DFT results

tetragonal LaPd7P2 (space group I4/mmm) by DFT-r2SCAN → La 5d electron count per atom (filled states) 2.2, normalized first moment of the occupied La 5d projected density of states about E_F -3.29 eV, La 4f electron count per atom (filled states) 0.2, normalized first moment of the occupied La 4f projected density of states about E_F -3.02 eV, Pd 4d electron count per atom (filled states) 9.2, normalized first moment of the occupied Pd 4d projected density of states about E_F -3.43 eV
orthorhombic LaNiIn3 (space group Pnma) by DFT-r2SCAN → La 5d electron count per atom (filled states) 2.2, normalized first moment of the occupied La 5d projected density of states about E_F -1.91 eV, La 4f electron count per atom (filled states) 0.1, normalized first moment of the occupied La 4f projected density of states about E_F -1.24 eV, Ni 3d electron count per atom (filled states) 8.9, normalized first moment of the occupied Ni 3d projected density of states about E_F -1.65 eV
Ba2FeV2O8(OH) (space group P21/m) by r2SCAN+U → O 2p electron count per atom (filled states) 5.0, barycentre of the filled part of the O 2p band referenced to the valence band edge E_v -1.95 eV, H 1s electron count per atom (filled states) 0.3, barycentre of the filled part of the H 1s band referenced to the valence band edge E_v -5.75 eV
trigonal Ta3VGe2C2 (space group P3m1) by DFT-r2SCAN → Ge 4p electron count per atom (filled states) 2.9, normalized first moment of the occupied Ge 4p projected density of states about E_F -3.63 eV, C 2p electron count per atom (filled states) 3.3, normalized first moment of the occupied C 2p projected density of states about E_F -5.07 eV
hexagonal Mg2PtGa3 (space group P6_3/mmc) by DFT-r2SCAN → Pt 5d electron count per atom (filled states) 9.1, normalized first moment of the occupied Pt 5d projected density of states about E_F -4.17 eV, Ga 4s electron count per atom (filled states) 1.1, normalized first moment of the occupied Ga 4s projected density of states about E_F -7.21 eV, Ga 4p electron count per atom (filled states) 2.7, normalized first moment of the occupied Ga 4p projected density of states about E_F -4.14 eV
tetragonal ZrPt7 (space group I4/mmm) by DFT-r2SCAN → Zr 4d electron count per atom (filled states) 2.9, normalized first moment of the occupied Zr 4d projected density of states about E_F -3.88 eV, Pt 5d electron count per atom (filled states) 8.9, normalized first moment of the occupied Pt 5d projected density of states about E_F -3.45 eV
monoclinic YAuOSe (space group P2_1) by DFT-r2SCAN → Y 4d electron count per atom (filled states) 1.3, barycentre of the filled part of the Y 4d band referenced to the valence band edge E_v -3.89 eV, Au 5d electron count per atom (filled states) 9.6, barycentre of the filled part of the Au 5d band referenced to the valence band edge E_v -3.10 eV, O 2p electron count per atom (filled states) 4.9, barycentre of the filled part of the O 2p band referenced to the valence band edge E_v -3.89 eV
monoclinic RbKRe2O8 (space group C2/m) by DFT-r2SCAN → O 2p electron count per atom (filled states) 4.7, barycentre of the filled part of the O 2p band referenced to the valence band edge E_v -1.61 eV